compound & symmetry & system & functional & remark & result \\
\hline
cristobalite-type BPO4 & I-4 & - & PBE+D3(BJ) & doubtful & harmonic mean of the directional hole effective masses 3.684 m0 \\
Zn9Hg2Fe2 & I-43m & - & PBE & - & maximum spin magnetic moment on a single atom 2.180 μB \\
Al4NiCoRu2 & R-3m & +3.6% uniaxial strain along [0001], other dimensions held & PBE & - & average nearest-neighbor distance 2.543 angstrom; shortest Co–neighbor distance in the first coordination shell 2.540 angstrom; longest Co bond length in the first coordination shell 2.613 angstrom \\
PbZnSc2 & P4/mmm & +1.5% uniaxial strain along [100] & PBEsol & - & lowest zone-center optical phonon frequency (negative if imaginary) 86.23 cm^-1 \\
Sn3VS8 & - & 2D slab & PBE & - & density of electronic states g(E) within roughly 0.2 eV on either side of the Fermi level 0.330 states/eV per atom; spin polarization near the Fermi level 96.99 %; maximum spin magnetic moment on a single atom 0.909 μB \\
1T-tin disulfide & - & - & PBE+D3(BJ) & - & modulus of rigidity (Hill average) 23.55 GPa; Hill-averaged Young's modulus 58.14 GPa; total-energy difference E − E_Fd-3m -5.20 meV per atom \\
Ru4Co3 & R3 & at 10 GPa & r2SCAN & - & calculated E_gap 0.00 eV \\
CuPt-ordered Ga0.5Al0.5As & - & -0.75% uniaxial strain along [0001] & PET-OMat-S+D3(BJ) (machine-learned potential) & without LO-TO splitting & ω_max(Γ) 366 cm^-1 \\